Computed values

At the r2SCAN meta-GGA level, RbKPaO4 (I4mm) shows a magnitude of the O spin magnetic moment with spin-orbit coupling of 0.07 Bohr magnetons and a total spin moment (SOC included) of 0.38 μB per formula unit.
According to r2SCAN+rVV10, USb (#166) has a magnitude of the U spin magnetic moment with spin-orbit coupling of 2.48 Bohr magnetons and a total spin moment (SOC included) of 2.77 μB per formula unit.
According to r2SCAN+U, TlInNpCl₆ (#102) has a magnitude of the Np spin magnetic moment with spin-orbit coupling of 2.74 Bohr magnetons and a total spin moment (SOC included) of 2.87 μB per formula unit.
According to r2SCAN+rVV10, CsYPuBr₆ (#163) has a magnitude of the Pu spin magnetic moment with spin-orbit coupling of 5.26 Bohr magnetons and a total spin moment (SOC included) of 5.85 μB per formula unit.
According to r2SCAN meta-GGA, PtAlRhO6 (P-31c) has a magnitude of the Pt spin magnetic moment with spin-orbit coupling of 0.15 Bohr magnetons, a magnitude of the Rh spin magnetic moment with spin-orbit coupling of 0.51 Bohr magnetons, a magnitude of the O spin magnetic moment with spin-orbit coupling of 0.17 Bohr magnetons and a total spin moment (SOC included) of 1.91 μB per formula unit.
At the r2SCAN+rVV10 level, YNpBr6 (C2) shows a magnitude of the Np spin magnetic moment with spin-orbit coupling of 3.62 Bohr magnetons and a total spin moment (SOC included) of 3.88 μB per formula unit.
According to r2SCAN+U, Li₅PuO₆ (#12) has a magnitude of the Pu spin magnetic moment with spin-orbit coupling of 1.11 Bohr magnetons.
According to r2SCAN+U+rVV10, Rb2TlVCl6 (P21/m) has a magnitude of the V spin magnetic moment with spin-orbit coupling of 1.75 Bohr magnetons.
According to r2SCAN+rVV10, Ce₂USe₄ (#122) has a magnitude of the Ce spin magnetic moment with spin-orbit coupling of 1.19 Bohr magnetons, a magnitude of the U spin magnetic moment with spin-orbit coupling of 2.63 Bohr magnetons and a total spin moment (SOC included) of 5.84 μB per formula unit.
At the r2SCAN+rVV10 level, Rb2ReBr5Cl (I4mm) shows a magnitude of the Re spin magnetic moment with spin-orbit coupling of 1.78 Bohr magnetons.
At the r2SCAN meta-GGA level, TiTaNi (#70) shows a magnitude of the Ti spin magnetic moment with spin-orbit coupling of 0.24 Bohr magnetons and a total spin moment (SOC included) of 0.24 μB per formula unit.
According to r2SCAN+U, K₃Ca₂WO₆ (#12) has a magnitude of the W spin magnetic moment with spin-orbit coupling of 0.42 Bohr magnetons.